DFT results

## Ru-decorated Σ9 (114)[1-10] symmetric tilt grain boundary in fcc Cu, areal solute density 0.92 atoms/nm²
RPBE results
remark: the same calculation in r2SCAN missed its lab check; a lower structure may exist
segregation energy at the most stable site, relative to the most stable site in bulk Cu (negative = bound): -0.11 eV